First-principles data

At the PBEsol on HSE06 geometries level, the Os_{Al} defect in wurtzite aluminium nitride (space group P63mc, no. 186) (charge 0, spin 1/2, about Cs symmetry, nucleus: Al with 4 N at 1.86 to 1.89 Å, 3.12 Å from the atom with the most spin, mean of 2 alike) (remark: the isotropic part lacks core polarization) shows a ²⁷Al isotropic hyperfine coupling constant of -4.45 MHz and an axial part b of the aluminum-27 hyperfine interaction (A∥ = A_iso + 2b) of 1.00 MHz.